crystal; space group; theory; result
K4ReO4; C2/m; r2SCAN; "mass density 3.85 g/cm^3; energy relative to competing phases 32 meV per atom; E_coh 4.09 eV atom⁻¹"
MgCoO3; Cmcm; r2SCAN; volume 8.6 Å3/atom
GdScO3; Pnma; r2SCAN; lowest optical phonon frequency ω_opt(Γ) 84 cm⁻¹
AuNiZr; Pnma; r2SCAN; magnetization M 0.00 Bohr magnetons per atom